DFT results

According to DD-PBE0 on HSE06 geometries, N substituting for O (NO) in zircon (ZrSiO4) (charge +3, spin 1, about C1 symmetry, nucleus: N with 1 O at 1.29 Å and 2 Zr at 2.54 to 2.89 Å, part of the defect and with the most spin) (remark: this charge is never the stable one; a lower, rearranged state exists) has an a_iso(¹⁴N) of 29.9 MHz, a ¹⁴N dipolar HFCC A_dip (A∥ = A_iso + 2A_dip) of -21.9 MHz, a ¹⁴N NQCC of 2.40 MHz and a spin density integrated over the atom's Voronoi cell of 1.507 electrons.
At the DD-PBE0 on HSE06 geometries level, Cd substituting for Ga complexed with In substituting for Ga (CdGa–InGa) in α-gallium(III) nitride (charge 0, spin 1/2, about Cs symmetry, nucleus: N with 3 Ga at 1.94 to 1.95 Å and 1 Cd at 2.25 Å, with the most spin) shows an a_iso(¹⁴N) of 16.8 MHz, a ¹⁴N dipolar HFCC A_dip (A∥ = A_iso + 2A_dip) of 23.2 MHz, a ¹⁴N NQCC of 2.96 MHz and a spin density integrated over the atom's Voronoi cell of 0.472 electrons.
According to hybrid DFT (HSE06), Ga substituting for Al complexed with a vacancy on the N sublattice (GaAl–VN) in wurtzite aluminum nitride (charge 0, spin 1/2, about C1 symmetry, nucleus: N with 4 Al at 1.88 to 1.90 Å, 4.79 Å from the atom with the most spin) has an a_iso(¹⁴N) of 16.9 MHz, a ¹⁴N dipolar HFCC A_dip (A∥ = A_iso + 2A_dip) of 1.75 MHz, a ¹⁴N NQCC of -0.12 MHz, an electric field gradient asymmetry parameter of 0.15, a spin density integrated over the atom's Voronoi cell of 0.042 electrons and an integrated s spin density inside the atomic PAW sphere of 0.006 electrons.
At the hybrid DFT (HSE06) level, Zr substituting for Hf complexed with a N interstitial (Zr_Hf–N_i) in monoclinic hafnia (charge +2, spin 1/2, about C1 symmetry, nucleus: N with 2 O at 1.35 to 1.36 Å, 1 Zr at 2.40 Å and 3 Hf at 2.59 to 2.93 Å, part of the defect and with the most spin) shows an a_iso(¹⁴N) of 45.0 MHz, a ¹⁴N dipolar HFCC A_dip (A∥ = A_iso + 2A_dip) of 42.7 MHz, a ¹⁴N NQCC of 5.16 MHz, an electric field gradient asymmetry parameter of 0.39, a spin density integrated over the atom's Voronoi cell of 0.677 electrons and an integrated s spin density inside the atomic PAW sphere of 0.024 electrons.
According to r2SCAN on HSE06 geometries, an Ir interstitial (Ir_i) in β-silicon nitride (No. 176) (charge +2, spin 1/2, about Ci symmetry, nucleus: N with 3 Si at 1.75 to 1.76 Å and 1 Ir at 2.53 Å, 2.53 Å from the atom with the most spin, mean of 2 alike) (remark: in a test radical the isotropic part was over 25% off the all-electron value) has an a_iso(¹⁴N) of 23.3 MHz and a ¹⁴N dipolar HFCC A_dip (A∥ = A_iso + 2A_dip) of 6.84 MHz.
At the DD-PBE0 on HSE06 geometries level, Al substituting for B complexed with a B-on-N antisite defect (AlB–BN) in hexagonal boron nitride (at the measured lattice, charge +1, spin 1/2, about Cs symmetry, nucleus: N with 3 B at 1.45 to 1.47 Å, 2.41 Å from the atom with the most spin, mean of 2 alike) shows an a_iso(¹⁴N) of 2.05 MHz, a ¹⁴N dipolar HFCC A_dip (A∥ = A_iso + 2A_dip) of 1.78 MHz, a ¹⁴N NQCC of -0.41 MHz and a spin density integrated over the atom's Voronoi cell of 0.029 electrons.
According to hybrid DFT (HSE06), Cr substituting for Si (CrSi) in sinoite (disilicon dinitride oxide) (charge -1, spin 3/2, about C1 symmetry, nucleus: N with 2 Si at 1.67 to 1.68 Å and 1 Cr at 1.91 Å, 1.91 Å from the atom with the most spin) has an a_iso(¹⁴N) of -4.68 MHz, a ¹⁴N dipolar HFCC A_dip (A∥ = A_iso + 2A_dip) of 0.56 MHz, a ¹⁴N NQCC of -1.77 MHz, an electric field gradient asymmetry parameter of 0.20, a spin density integrated over the atom's Voronoi cell of 0.026 electrons and an integrated s spin density inside the atomic PAW sphere of -0.005 electrons.
According to r2SCAN on HSE06 geometries, Al substituting for In complexed with N substituting for O (AlIn–NO) in bixbyite indium(III) oxide (charge +2, spin 1/2, on the In site with 6 O at a mean 2.19 Å, about C1 symmetry, nucleus: N with 1 O at 1.37 Å, 1 Al at 1.91 Å and 1 In at 2.53 Å, part of the defect and with the most spin) (remark: in a test radical the isotropic part was over 25% off the all-electron value) has an a_iso(¹⁴N) of 51.4 MHz and a ¹⁴N dipolar HFCC A_dip (A∥ = A_iso + 2A_dip) of 36.0 MHz.